Computed values

r2SCAN run on Fe2Mo Laves phase (P6_3/mmc), (21-30)-oriented surface finished: surface energy = 2.78 J/m^2
r2SCAN run on NiTi2Zr (Cmcm), (041)-oriented surface, non-spin-polarized finished: surface energy = 2.15 J/m^2